hexagonal U3O8 / r2SCAN / maximum site-projected spin moment: 0.593 Bohr magnetons / relative energy vs. the Cmmm polymorph: 0.89 meV per atom
BaCoF6 (space group R-3m) / r2SCAN+rVV10 / maximum site-projected spin moment: 3.474 Bohr magnetons
MnNiGe (manganese nickel germanide) (space group P6_3/mmc), ↑↓↑↓ spin order / PBEsol / maximum site-projected spin moment: 2.782 Bohr magnetons / ΔE vs. the calculation with initially parallel spins: 103.1 meV per Mn atom / DOS near EF (about ±0.4 eV): 0.873 states/eV per atom
Ni2GeO4 (space group Fd-3m), uniaxial strain ε = +1.5% along [110] / PBEsol / maximum site-projected spin moment: 1.542 Bohr magnetons / E(ε) − E(0): 1.372 meV per atom / uniaxial stress (tension positive): 3.012 GPa; vs experiment: unstrained Ni2GeO4 (cubic, Fd-3m): ordered moment 2.2 μB (for Ni, 4.2 K)
C6H6Cl6FeO9Ru2 (space group P-1), at 0.5 GPa / TASK / maximum site-projected spin moment: 3.719 Bohr magnetons
Fe-Pt-Pd compound Fe2Pt3Pd2 (space group C2/m), ↑↑↓ / HSE06 / maximum site-projected spin moment: 3.496 Bohr magnetons
RbMgCrCl6 (space group P312) / HSE06 / maximum site-projected spin moment: 2.962 Bohr magnetons
C14H8Fe2N6O4S4 (space group P-1) / TM / maximum site-projected spin moment: 2.030 Bohr magnetons
Mo3VS8 (space group P-6m2), +1.5% biaxial strain in the (0001) plane / HSE06+D3(BJ) / maximum site-projected spin moment: 1.143 Bohr magnetons
Cs3FeO4 (cesium iron oxide) (space group I4/mmm) / TM / maximum site-projected spin moment: 2.984 Bohr magnetons
KV2S2O (space group P4/mmm), +1.6% biaxial strain in the (001) plane, other dimensions held / HSE03 / maximum site-projected spin moment: 1.796 Bohr magnetons
In2CuTiS4 (space group Amm2), on the lattice of In2CuMnS4 / HSEsol / maximum site-projected spin moment: 0.862 Bohr magnetons
C16H28CuN2O2 (space group C2/c) / r2SCAN / maximum site-projected spin moment: 0.614 Bohr magnetons
NiCN2 (space group Cmcm) / HSE06 / maximum site-projected spin moment: 1.563 Bohr magnetons
Ca2V3O8 (calcium vanadium oxide) (space group C2/m), +1.5% (001) biaxial strain, out-of-plane dimension fixed / r2SCAN / maximum site-projected spin moment: 0.867 Bohr magnetons / E(ε) − E(0): 4.147 meV per atom / avg. in-plane stress (+ = tension): 2.223 GPa
Na2AlNiO4 (space group P2/m), at 4 GPa / HSE06 (remark: not the ground state) / maximum site-projected spin moment: 0.880 Bohr magnetons
O (space group P4_2/mnm), at 1.5 GPa / r2SCAN / maximum site-projected spin moment: 0.660 Bohr magnetons
K2SrMnV2O8 (space group P-3m1) / N12 / maximum site-projected spin moment: 4.364 Bohr magnetons
Ni-Pb compound Ni3Pb (space group Pm-3m), in the unit cell of Pd3Pb / PBEsol+SOC / maximum site-projected spin moment: 0.000 Bohr magnetons
CuAl2O4 spinel, uniaxial strain ε = +0.5% along [111] / HSE06 (remark: doubtful: the run may have ended in a false, metastable or unconverged electronic or spin state) / maximum site-projected spin moment: 0.703 Bohr magnetons
Ca2RuPtO6 (calcium ruthenium platinum oxide) (space group C2/m) / r2SCAN / maximum site-projected spin moment: 1.509 Bohr magnetons
MgRuO4 (magnesium ruthenium oxide) (space group I4_1/amd) / PBEsol / maximum site-projected spin moment: 0.867 Bohr magnetons / median optical excitation energy: 0.960 eV
Ce-Pd-In compound Ce2PdIn8 (space group P4/mmm), uniaxial strain ε = -3% along [100] / PBEsol / maximum site-projected spin moment: 0.485 Bohr magnetons / E(ε) − E(0): 7.441 meV per atom / uniaxial stress (tension positive): -3.188 GPa
PuF3 (plutonium fluoride) (space group P6_3/mmc) / PBEsol / maximum site-projected spin moment: 4.411 Bohr magnetons